Formula	System	Functional	Remark	Number of broken back bonds in the cell
α-cristobalite SiO2(101) with 4.9 F per nm², after adsorbing 0.6 HF per nm²	1.63 nm² cell	r2SCAN+rVV10	a rebuilt layer, which a real surface needn't reach	1